DFT results

a free-standing (-111) film of 6 cation layers cut from monoclinic (P21/c) HfO2, with 2 H2O taken up on each face, doped with 2 La for Hf and 1 O vacancy per 44 Å² cell, dopants in the outermost cation layer by r²SCAN+rVV10 (remark: not checked against measurements; includes a lasting rearrangement of the host; sensitive to the arrangement of H) → vacuum-level offset of the doped film minus that of the undoped film (dopant-side face relative to the opposite face) -0.29 eV
a free-standing (111) film of 6 cation layers cut from polar orthorhombic (Pca21) ZrO2, polar axis c, 1×2 cell, with 2 × (OH⁻ added on the positive face and H⁺ added on the negative face), doped with 2 La for Zr and 1 O vacancy per 92 Å² cell, dopants in the outermost cation layer at the polarization's negative face by LDA on r²SCAN+rVV10 geometries (remark: not checked against measurements; includes a lasting rearrangement of the host; sensitive to the arrangement of H) → change in vacuum-level discontinuity on dopant incorporation (surface with positive polarization charge minus surface with negative polarization charge) 0.55 eV